Calculated properties

When ThOSe (P2₁3, #198) is calculated with GGA-PBE, the net magnetic moment is 0.00 μB/atom.
When CoB (Pm-3m, #221) is calculated with GGA-PBE, the net magnetic moment is 0.00 μB/atom.
We ran r²SCAN on Na₂Ga₂O₃ (C2/m, #12) and found that its net magnetic moment is 0.00 μB/atom.
We ran GGA-PBE on ScPd (Pm-3m, #221) and found that its net magnetic moment is 0.00 μB/atom.
We ran r²SCAN on NaSr₂YSe₄ (Cmmm, #65) and found that its net magnetic moment is 0.00 μB/atom.
We ran GGA-PBE on TiMo₂N₃ (P6₃/mmc, #194) and found that its net magnetic moment is 0.00 μB/atom.
We ran r2SCAN+rVV10 on AgP₃Se₆ (R3, #146) and found that its net magnetic moment is 0.00 μB/atom.
When EuTe (F-43m, #216) is calculated with r2SCAN+D3, the net magnetic moment is 3.50 μB/atom.